Calculated properties

At the r2SCAN on HSE06 geometries level, a substitutional Zn impurity at the Al site in alpha-Al₂O₃ (R3̄c, rhombohedral) (charge 0, spin 1/2, about C1 symmetry, nucleus: O with 3 Al at 1.83 to 1.92 Å and 1 Zn at 1.94 Å, 2.71 Å from the atom with the most spin) (remark: in a test radical the isotropic part was over 25% off the all-electron value) shows a ¹⁷O A_iso of -9.69 MHz and a ¹⁷O anisotropic HFCC A_aniso (A∥ = A_iso + 2A_aniso) of -10.6 MHz.

At the r2SCAN on HSE06 geometries level, F on O's site next to a vacancy of O in α-quartz SiO2 (P3221) (charge 0, spin 1/2, about C1 symmetry, nucleus: O with 2 Si at 1.61 to 1.62 Å, 3.41 Å from the atom with the most spin) (remark: in a test radical the isotropic part was over 25% off the all-electron value) shows a ¹⁷O A_iso of -35.5 MHz and a ¹⁷O anisotropic HFCC A_aniso (A∥ = A_iso + 2A_aniso) of -2.56 MHz.

At the PBEsol on HSE06 geometries level, W on Hf's site in monoclinic HfO2 (P21/c) (charge 0, spin 1, about C1 symmetry, nucleus: O with 1 W at 2.02 Å and 2 Hf at 2.06 to 2.15 Å, 2.02 Å from the atom with the most spin) shows a ¹⁷O A_iso of 0.51 MHz, a ¹⁷O anisotropic HFCC A_aniso (A∥ = A_iso + 2A_aniso) of -2.18 MHz, a ¹⁷O quadrupolar coupling constant C_Q of -2.10 MHz and an atomic spin population (Voronoi partitioning) of 0.062 electrons.

At the DD-PBE0 on HSE06 geometries level, a vacancy of Hf next to a vacancy of O in HfZrO4 (Pc) (polar orthorhombic phase, Hf and Zr in alternate (001) planes, charge -3, spin 1/2, on the O site with 2 Hf and 1 Zr at a mean 2.11 Å, about C1 symmetry, nucleus: O with 2 Hf at 2.05 to 2.25 Å and 2 Zr at 2.15 to 2.27 Å, 5.44 Å from the atom with the most spin) shows a ¹⁷O A_iso of -11.9 MHz, a ¹⁷O anisotropic HFCC A_aniso (A∥ = A_iso + 2A_aniso) of -1.52 MHz, a ¹⁷O quadrupolar coupling constant C_Q of -1.11 MHz and an atomic spin population (Voronoi partitioning) of 0.011 electrons.

According to DD-PBE0 on HSE06 geometries, a substitutional Fe impurity at the Si site in Si₂N₂O (Cmc2₁, orthorhombic) (charge -2, spin 2, about C1 symmetry, nucleus: O with 1 Si at 1.56 Å and 1 Fe at 1.88 Å, 1.88 Å from the atom with the most spin) has a ¹⁷O A_iso of -9.53 MHz, a ¹⁷O anisotropic HFCC A_aniso (A∥ = A_iso + 2A_aniso) of -1.08 MHz, a ¹⁷O quadrupolar coupling constant C_Q of -2.41 MHz and an atomic spin population (Voronoi partitioning) of 0.086 electrons.

According to HSE06, a substitutional Fe impurity at the Ti site in rutile TiO₂ (P4₂/mnm, tetragonal) (charge -2, spin 2, about D2h symmetry, nucleus: O with 2 Ti at 1.86 Å and 1 Fe at 2.10 Å, 2.1 Å from the atom with the most spin, mean of 4 alike) has a ¹⁷O A_iso of -9.31 MHz, a ¹⁷O anisotropic HFCC A_aniso (A∥ = A_iso + 2A_aniso) of -1.49 MHz, a ¹⁷O quadrupolar coupling constant C_Q of 1.25 MHz, an electric field gradient asymmetry parameter of 0.78, an atomic spin population (Voronoi partitioning) of 0.034 electrons and a PAW-sphere s spin population of the atom of 0.004 electrons.

At the r2SCAN on HSE06 geometries level, a substitutional Cu impurity at the Zr site in monoclinic ZrO₂ (charge 0, spin 1/2, about C1 symmetry, nucleus: O with 2 Zr at 2.08 to 2.11 Å and 1 O at 2.38 Å, with the most spin) (remark: in a test radical the isotropic part was over 25% off the all-electron value) shows a ¹⁷O A_iso of -87.7 MHz and a ¹⁷O anisotropic HFCC A_aniso (A∥ = A_iso + 2A_aniso) of -113 MHz.

At the HSE06 level, a Ge vacancy defect in argutite (GeO₂) (charge -3, spin 1/2, about C1 symmetry, nucleus: O with 3 Ge at 1.87 to 1.91 Å, 2.67 Å from the atom with the most spin) shows a ¹⁷O A_iso of -3.41 MHz, a ¹⁷O anisotropic HFCC A_aniso (A∥ = A_iso + 2A_aniso) of -3.37 MHz, a ¹⁷O quadrupolar coupling constant C_Q of 7.65 MHz, an electric field gradient asymmetry parameter of 0.14, an atomic spin population (Voronoi partitioning) of 0.016 electrons and a PAW-sphere s spin population of the atom of 0.001 electrons.